{"compound": "Ni(001)/Pca2_1-Hf₀.₅Zr₀.₅O₂(001)/Ni(001) junction in short circuit", "system": "tFE = 10 cation layers, ordered alloy, Ni (FCC) strained to match the FE, single domain, abrupt metal/FE interfaces, P = 0 for cubic fluorite", "method": "PBEsol on r2SCAN+rVV10 geometries", "remark": "the same calculation in HSE06 missed its lab check", "n-type SBH (polarization away from the interface) [eV]": 1.72, "EC − EF at the interface that the polarisation points towards [eV]": 2.18, "φBp at the interface where P points from the electrode into the film [eV]": 2.32, "Φp (P pointing toward the interface) [eV]": 1.86}
{"compound": "clean (111)-oriented copper surface", "system": "one impact of a neutral 50 eV Ar atom, target at 0 K, bombarded at 30° to the normal, line of incidence 0.53 and 1.92 Å from two Cu atoms in the top surface plane", "method": "r2SCAN molecular dynamics", "remark": "one trajectory, not a mean", "final translational energy E_f of scattered Ar [eV]": 8.15, "percentage of initial kinetic energy retained by the reflected argon [%]": 16.3, "polar emission angle of reflected argon, measured from the target normal [°]": 31, "scattering angle θ of reflected argon (from the direction of incidence) [°]": 130}
{"compound": "surface reaction CH₃CH₂I* → C₂H₅* + I* over Ru(0001) at a chd coverage of 1.9 per nm²", "system": "1.59 nm² cell, chd: 1,3-cyclohexadiene", "method": "rev-vdW-DF2", "remark": "this method missed its lab check on clean surfaces' barriers; the clean surface's cell may differ in width; further bonds break past the saddle", "change in transition-state energy from the clean surface, with both energies relative to the gas [eV]": 0.23}
{"compound": "gas-phase ligand exchange Ta((CH3)3CN)(N(CH3)2)3 + SiH2Cl2 → Ta((CH3)3CN)(N(CH3)2)2Cl + SiH2ClN(CH3)2", "method": "PW6B95-D3(BJ)//ωB97X-D3(BJ)", "remark": "not checked against measurements", "TS enthalpy at 298 K relative to separated reactants (singlet pathway, step 2 of 2) [kJ/mol]": -12.5}
{"compound": "adsorption structure of WOCl₄ on bare, non-hydroxylated m-ZrO₂(1̄11)", "system": "adsorbed as the whole molecule, 0.75 per square nanometre", "method": "rev-vdW-DF2//r2SCAN+rVV10", "remark": "not checked against measurements; partly dissociated, with a bond stretched by over 18%", "adsorption energy, negative when adsorption is favourable [eV]": -2.67}
{"compound": "otherwise H-terminated Si(110)", "system": "band of the antisymmetric Ge-H stretch of GeH3 bonded to Si (one mode per cell) at the reacting site after the step Ge2H6(g) → GeH3* + GeH3* (at two bonded surface atoms (bare Si and bare Ge)), 1.3 nm² supercell", "method": "r2SCAN+rVV10", "remark": "not checked against measurements; the product may have lower forms", "infrared band strength per cell for out-of-plane polarisation [km/mol]": 0.5}
{"compound": "the aqueous cleavage of the Si-Ge bond of SiF3-Ge(GeH3)3 (a cluster model of SiGe) by F⁻", "system": "3 further explicit waters, etchant at 1 mol/L, associative path", "method": "ωB97M-V/C-PCM//B3LYP-D4", "remark": "this method missed its lab check; no saddle was found, so a constrained structure stands in for it", "ΔG‡(TS1) vs. separated reactants (Si–F formation, 25 °C) [kJ/mol]": 36.7}
{"compound": "clean (010) facet of β-Ga₂O₃", "system": "reaction Ga(acnac)* + Hacnac(g) → Ga(acnac)2* + H* (on O) (acnac = 4-iminopent-2-en-2-olate) at a top Ga atom (originally bonded to 3 O), surface unit cell of 1.37 nm²", "method": "ωB97M-V//r2SCAN+rVV10", "remark": "not checked against measurements; the surface is metastable, as it has a lower form", "reaction energy for uptake of the ligand [eV]": -2.02}
{"compound": "hydroxylated α-cristobalite SiO₂(101) (single silanols, 4.9 OH/nm²)", "system": "band of the Si-O stretch of OH bonded to Si (mixed with the bend of OH bonded to Si; motion of the slab's own bonds; the lower in wavenumber of 2 such; one mode per cell) at the reacting site before the step Zr-O-H* + HfCl4 → Zr-O-HfCl3* + HCl (earlier: ZrCl4 binds at O-H and loses Cl as HCl, then H2O replaces the grafted group's Cl with OH, releasing HCl (three times)), 1.6 nm² supercell", "method": "PBEsol", "average bond length for the stretching mode [angstrom]": 1.638}
{"compound": "the aqueous cleavage of the Si-N bond of Si(NH2)3-NHSiH3 (a cluster model of silicon nitride) by HF with H3PO4", "system": "3 further explicit waters, etchant at 1 mol/L, its parts already together, associative path", "method": "r2SCAN-D4/SMD//B3LYP-D4", "remark": "this method missed its lab check", "G_rel of TS3 (Si–O formation + H transfer, 25 °C, zero at isolated reactants) [kJ/mol]": -55.1, "ΔG(separated reactants → adduct IM3) at 25 °C [kJ/mol]": -134.9, "free energy of the H-transfer transition state TS4 relative to the isolated reactants at 25 °C [kJ/mol]": -124.6}
{"compound": "CuAu-I ordered InGaAs₂", "space_group": "#115", "system": "complex formed by Ga-site Zn and In-site Si, In and Ga in alternate (001) planes (the real alloy is mostly random), charge 0, atom: Zn with 4 As at 2.46 to 2.54 Å, part of the defect", "method": "PBEsol ΔSCF on r2SCAN geometries", "remark": "such values missed their lab check, which had only other elements; one k-point can split like atoms by about 0.3 eV", "Zn 2p core-level binding energy shift relative to substitutional Zn on the Ga site in charge state -1 [eV]": 0.25}
{"compound": "hydroxylated α-Al₂O₃(0001) (15.3 bridging OH nm⁻²)", "system": "reaction O-H* + Sn(OMe)4 → O-Sn(OMe)3* + MeOH (first ligand exchange), 1.37 nm² surface cell", "method": "HSE06-D3(BJ)//r2SCAN+rVV10", "calculated initial band gap Eg of the thin slab with its surface states [eV]": 5.65, "E_HOMO (slab, vs. vacuum, before reaction) [eV]": -6.32, "lowest unoccupied eigenvalue of the slab prior to the step (E_vac = 0) [eV]": -0.67, "calculated HOMO–LUMO gap of the thin slab at the TS (including surface states) [eV]": 5.36, "calculated thin-slab band gap with surface states for the product surface after any gaseous product has desorbed [eV]": 6.02, "post-reaction HOMO level of the slab relative to E_vac (any gaseous by-product removed) [eV]": -6.94}
{"compound": "HfC", "space_group": "#225", "system": "(111)[112̄] shear loading, all other σij = 0", "method": "r2SCAN", "frequency of the softest non-translational phonon mode in a small supercell under 14% shear strain (negative values denote imaginary modes) [THz]": 2.27, "frequency of the softest non-translational phonon mode in a small supercell under 17.5% shear strain (negative values denote imaginary modes) [THz]": 0.35}
{"compound": "reaction Ni(CH2CHCH2)(Cp)* → Ni(cyclo[CCHCHCHCH])(CH2CHCH2)* + H* on Si-terminated NiSi2(111) precovered with 5.2 CH2CHCH2 per nm²", "system": "1.15 nm² surface supercell", "method": "harmonic transition-state theory on rev-vdW-DF2", "remark": "this method missed its lab check on clean surfaces' barriers; the surface itself rearranges; the layer rearranges into a lower form than its reference; the layer has a lower arrangement that the search missed; the saddle has no imaginary mode on a rigid slab; counts from the reactant's rearranged layer; the search may have missed a lower arrangement of the layer; a lower path may have been missed; may be too fast, as any rise to the separated fragments isn't counted", "log10(kf/s⁻¹) at 200 °C": -14.8, "log10(kf/s⁻¹) at 300 °C": -10.1, "log10(kf/s⁻¹) at 400 °C": -6.8}
{"compound": "the aqueous cleavage of the Si-N bond of Si(OSiH3)2(NH2)-NHSiH3 (a cluster model of silicon oxynitride) by H2F3⁻", "system": "3 further explicit waters, etchant at 1 mol/L, associative path", "method": "PBE0-D3(BJ)/SMD//B3LYP-D4", "remark": "this method missed its lab check", "G(TS4) − G(separated reactants) for Si-N cleavage at 25 °C [kJ/mol]": -20.5, "relative Gibbs energy of the post-reaction complex (25 °C, separated reactants as zero) [kJ/mol]": -82.2}
{"compound": "wurtzite ZnO", "system": "complex formed by Zn-site In and Zn-site Ag, charge +1, spin 1/2, about C1 symmetry, nucleus: O with 3 Zn at 1.94 to 1.99 Å and 1 Ag at 2.06 Å, 2.06 Å from the atom with the most spin", "method": "HSE06", "p-projected spin magnetization within the atom's PAW sphere [electrons]": 0.131}
{"compound": "wet-etch step in which aqueous F⁻ with NH₄⁺ cleaves the Si-Si bond of SiH(SiH₃)(OH)-SiH₃ (cluster model of Si)", "system": "reactants plus 3 explicit H2O, preformed etchant complex conc. 1 M, associative mechanism, alt. to lowest path found", "method": "r2SCAN-D4/SMD//B3LYP-D4", "remark": "this method missed its lab check", "effective activation Gibbs energy at 25 °C (maximum rise above the lowest preceding minimum, reactants included) [kJ/mol]": 68.1}
{"compound": "aqueous oxidation of the Si-B bond of SiH2(OH)-BH3⁻ (a cluster model of boron-doped silicon) by peracetic acid with HF", "system": "3 more explicit waters, c(etchant) = 1 mol/L, etchant preassembled, oxidation in one step", "method": "PBE0-D3(BJ)/SMD//B3LYP-D4", "remark": "this method missed its lab check; another of the molecules may react from a side branch more easily", "effective activation Gibbs energy at 25 °C (maximum rise above the lowest preceding minimum, reactants included) [kJ/mol]": 80.1, "log10(k_Eyring/s⁻¹) per bond at 25 °C with 1 mol/L pre-associated etchant": -1.2}
{"compound": "InGaZnO₄ (space group R3m) doped with 1.4×10²¹ cm⁻³ B on 11.1% of the Ga sites", "system": "crystalline, separate Ga and Zn layers, periodic dopants (q = 0, site sym. m), undoped r2SCAN cell, w/o SOC", "method": "LAK on r2SCAN geometries", "remark": "not checked against measurements", "calculated band gap Eg of the undoped host [eV]": 1.981}
{"compound": "reaction [Fe(C₅H₇O₂)(H₂O)₄]⁺ ⇌ [Fe(C₅H₇O₂)(OH)(H₂O)₂] + H₂O + H⁺ in aqueous solution", "system": "ligand, in any protonation state: acetylacetonate", "method": "ωB97M-V/C-PCM//B3LYP-D4 with no outer waters and a literature proton hydration energy", "remark": "the same calculation in ωB97M-V/SMD missed its lab check", "pK_a at 25 °C": 9.9}
{"compound": "(101̄4) facet of NiCl₂", "system": "reaction Ni* + 2 Cl* + 2 CH3COOH(g) → Ni vacancy + Ni(CH3COO)2(g) + 2 HCl(g) at a top Ni atom (originally bonded to 5 Cl), surface unit cell of 1.44 nm²", "method": "ωB97M-V//r2SCAN+rVV10", "remark": "r2SCAN+rVV10 missed its lab check on which materials etch; a structure isn't fully relaxed; another spin state is close in energy", "overall reaction energy per atom removed [eV]": 3.73}
{"compound": "wurtzite GaN", "space_group": "P63mc", "system": "Mg on Ga's site next to interstitial Be, charge +1, Cs symmetry, local vibrational mode: the highest of 8", "method": "RPBE at r2SCAN's lattice", "ω_harm [1/cm]": 862}
{"compound": "Pb monomer on bare TiN(100)", "method": "rev-vdW-DF2", "remark": "the same calculation in r2SCAN+rVV10 missed its lab check on barriers; the program warned about an electronic state", "hopping barrier along the easiest diffusion direction [eV]": 0.533}
{"compound": "2H-MoTe2 (P63/mmc) with V on 2% of the Mo sites (2.6×10²⁰ cm⁻³)", "system": "bulk layered crystal, periodic array of neutral dopants, at the undoped r2SCAN+rVV10 lattice, no spin-orbit coupling", "method": "r2SCAN on r2SCAN+rVV10 geometries", "remark": "the same calculation in HSE06 missed its lab check; the mass is rough, as the band is strongly mixed; the sampled k-points may miss some valleys", "optical (conductivity) effective mass of holes [m_0]": 1.46, "bare plasma energy [eV]": 0.495}
{"compound": "zinc-blende GaP", "space_group": "F-43m", "system": "P on Ga's site, charge -1, spin 1/2, about C3v symmetry, nucleus: Ga with 4 P at 2.35 to 2.37 Å, 3.99 Å from the atom with the most spin, mean of 6 alike", "method": "DD-PBE0 on HSE06 geometries", "remark": "the isotropic part lacks core polarization", "isotropic hyperfine parameter a(⁶⁹Ga) [MHz]": -11.0, "anisotropic part (A∥ − a_iso)/2 of the ⁶⁹Ga hyperfine interaction [MHz]": 1.07}
{"compound": "hydroxylated m-HfO₂(1̄11) with terminal and bridging OH coverages of 2.3 and 2.3 nm⁻²", "system": "I atom (bonded to Hf of the surface; accepting 2 H bonds from O) of reacted SiI4 (split into I3Si (on Hf and O) and I (on Hf)), adsorbed at an areal density of 0.76/nm²", "method": "PBEsol ΔSCF on r2SCAN+rVV10 geometries", "remark": "not checked against measurements; other products may be lower", "I 3d5/2 BE shift (reference: I attached to Si in SiI₄ vapor) [eV]": -2.80}
{"compound": "amorphous In-Zn-O with In:Zn = 2:1", "system": "O atom (bonded to 3 In and 1 Zn; to 2 In and 1 Zn without the defect; 2.68 Å from the defect) at an O vacancy holding two H (charge 0; as two H on metals; the missing O was bonded to 2 In and 2 Zn; nearest metals Zn at 2.1 Å, In at 2.3 Å, In at 2.5 Å, In at 3.0 Å and Zn at 3.3 Å)", "method": "r2SCAN", "remark": "not checked against measurements; a learned potential made the glass; includes a lasting rearrangement of the glass; with the core hole its sign may differ", "initial-state ΔBE(O 1s) vs. the O mean in the defect-free film [eV]": -0.19, "change in the atom's initial-state O 1s binding energy on introducing the defect [eV]": -0.07}
{"compound": "amorphous In-Ga-Zn oxide (In:Ga:Zn = 1:1:4)", "system": "O atom (bonded to 1 Ga and 3 Zn; 2.72 Å from the defect) at an O vacancy with one H 3.8 Å away (charge -1; as H on metal; the missing O was bonded to 1 In, 1 Ga and 2 Zn; the metals nearest to the vacant site are Zn at 1.6 Å, In at 1.6 Å, Zn at 2.1 Å, Zn at 2.4 Å and Ga at 2.9 Å)", "method": "HSE06 on r2SCAN geometries", "remark": "such values missed their lab check; a learned potential made the glass; it may ionize in a larger cell; metals trap two of the electrons, and in HSE06 such forms are almost never as stable as charge +1", "NQCC C_Q for ¹⁷O [MHz]": -2.70}
{"compound": "amorphous In-Ga-O with In:Ga = 1:5", "system": "Ga atom (with a share of the trapped electrons; neighbours O at 1.90, 1.96 and 2.08 Å; nearest metal In at 2.66 Å; 1.69 Å from the defect) at an O vacancy holding one H (charge -1; as H on metal; the missing O was bonded to 1 In and 2 Ga; nearest metals Ga at 1.7 Å, In at 1.9 Å, Ga at 2.1 Å, Ga at 3.1 Å and Ga at 3.6 Å)", "method": "HSE06 ΔSCF on r2SCAN geometries", "remark": "not checked against measurements; a learned potential made the glass; metals trap two of the electrons, and in HSE06 such forms are almost never as stable as charge +1; without the cell's charged background, about 0.2 eV higher per unit of positive charge", "EB(Ga 2p) − ⟨EB(Ga 2p, defect-free film)⟩ [eV]": -0.19}
{"compound": "2H-MoTe₂ (P63/mmc) substitutionally doped with arsenic to 2.6×10²⁰ cm⁻³ (1% of the tellurium sites)", "system": "layered bulk, periodic dopants (q = 0), undoped r2SCAN+rVV10 cell, w/o SOC", "method": "r2SCAN on r2SCAN+rVV10 geometries", "remark": "not checked against measurements", "CBM weight on As [%]": 0.1, "conduction band edge spin splitting (minority minus majority) [eV]": 0.001}
{"compound": "the reaction Co(iPr-amd)2* → Co(CH3CH(CH2)NC(CH3)NCH(CH3)CH3)(iPr-amd)* + H* on Co/Si-terminated CoSi(100) precovered with 0.6 iPr-amd per nm²", "system": "1.56 nm² cell, iPr-amd: N,N'-diisopropylacetamidinate", "method": "optB88-vdW//rev-vdW-DF2", "remark": "the same calculation in rev-vdW-DF2 missed its lab check on clean surfaces' barriers; an adsorbed state may be short-lived; the barrier may be far too high, as the path may not begin at the reactant's lowest pose", "energy barrier for the surface reaction from the adsorbed initial state [eV]": 1.55}
{"compound": "unsupported 8-cation-layer Hf₀.₅Zr₀.₅O₂ (100) slab cleaved from the tetragonal P42/nmc phase", "system": "hkl for a 3.6 × 3.6 × 5.2 Å cell, Hf/Zr planes alternating, 1 × (O → NH) per face per 37 Å²", "method": "LDA on r2SCAN+rVV10 geometries", "remark": "not checked against measurements; it may have no barrier to the lower form; only metastable", "surface energy (mean of both faces, relative to the crystal and free NH3 and H2O at 0 K) [J/m²]": 2.13, "excess energy over the bulk monoclinic (P21/c) polymorph and free NH₃ and H₂O molecules at 0 K [meV per cation]": 700.4}